When N<sub>2</sub>H<sub>4</sub>* → 2 NH<sub>2</sub>* on I-precovered Mo(321) (6.3 I/nm²) (surface cell area 1.11 nm²) is calculated with RPBE//rev-vdW-DF2 (remark: the barrier may be too high, as the path starts above the reactants' lowest state; any barrier to entering the layer is left out), the transition-state level on the energy profile, with the gas-phase reactant as zero is 0.53 eV. We ran optB88-vdW//rev-vdW-DF2 on the reaction (CH3)3CNH2* → CH3C(CH2)(CH3)NH2* + H* on Ru(0001) precovered with 2.5 acac per nm² (1.59 nm² cell, acac: acetylacetonate) (remark: the same calculation in rev-vdW-DF2 missed its lab check on clean surfaces' barriers; any barrier to entering the layer is left out) and found that its transition-state level on the energy profile, with the gas-phase reactant as zero is -0.66 eV. We ran r2SCAN+rVV10//rev-vdW-DF2 on the reaction Ir(cod)(Cp)* → Ir(cyclo[CCH2CH2CHCHCH2CH2CH])(Cp)* + H* on Ir(111) precovered with 5.6 CO per nm² (1.61 nm² cell, cod: 1,5-cyclooctadiene) (remark: the same calculation in rev-vdW-DF2 missed its lab check on clean surfaces' barriers; any barrier to entering the layer is left out) and found that its transition-state level on the energy profile, with the gas-phase reactant as zero is -0.81 eV. We ran r2SCAN+rVV10//rev-vdW-DF2 on bond cleavage in NH<sub>3</sub>* yielding NH<sub>2</sub>* and H* on the (211) facet of Rh after preadsorption of 1.7 C5H4Et per nm² (surface cell area 1.78 nm²) (remark: the same calculation in rev-vdW-DF2 missed its lab check on clean surfaces' barriers; any barrier to entering the layer is left out; the slab's lower magnetic state isn't used) and found that its transition-state level on the energy profile, with the gas-phase reactant as zero is -0.17 eV. We ran RPBE//rev-vdW-DF2 on the reaction Al(N(CH3)2)3* → Al(N(CH3)2)2* + N(CH3)2* on Al-terminated θ-CuAl2(001) precovered with 6.6 I per nm² (1.83 nm² cell) (remark: the surface itself rearranges; only an estimate, as no saddle converged; further bonds break past the saddle) and found that its transition-state level on the energy profile, with the gas-phase reactant as zero is 4.76 eV. When the reaction MoH2Cp2* → MoH2(cyclo[CCHCHCHCH])(Cp)* + H* on Si-terminated tetragonal MoSi2(112) precovered with 4.8 I per nm² (1.65 nm² cell) is calculated with optB88-vdW//rev-vdW-DF2 (remark: the same calculation in rev-vdW-DF2 missed its lab check on clean surfaces' barriers; the surface itself rearranges; the layer rearranges into a higher form than its reference, and a lower one may exist; any barrier to entering the layer is left out), the transition-state level on the energy profile, with the gas-phase reactant as zero is 0.10 eV. When Si<sub>2</sub>Cl<sub>6</sub>* → SiCl<sub>2</sub>SiCl<sub>3</sub>* + Cl* over Si-terminated CoSi<sub>2</sub>(111) in the presence of 3.4 acetylacetonate (acac) per nm² (1.49 nm² cell, acac: acetylacetonate) is calculated with r2SCAN+rVV10//rev-vdW-DF2 (remark: the same calculation in rev-vdW-DF2 missed its lab check on clean surfaces' barriers; the layer has a lower arrangement that the search missed; counts from the reactant's rearranged layer; the top may be too high, as its layer is in a higher form than the reactant's; the barrier may be too low, as DFT didn't follow the whole path), the transition-state level on the energy profile, with the gas-phase reactant as zero is 1.52 eV.